HfAs2O5 [Pbcn, no. 60] by r2SCAN → mass density 5.95 g cm⁻³, decomposition energy ΔE_d (compound minus competing phases) 67 meV per atom, E_coh per atom 5.44 eV per atom
InTaO4 (indium tantalate) [Cmmm, no. 65] by LDA → net magnetization 0.0 μB/atom
Nd11Ni4In9 [Cmmm, no. 65] by r2SCAN → mass density 7.68 g cm⁻³, decomposition energy ΔE_d (compound minus competing phases) -8 meV per atom, electronic density of states at the Fermi level N(E_F) 0.57 per eV per atom
AlMo3Si2ON8H3 [Cm, no. 8] by HSE06 → calculated energy band gap 2.0 eV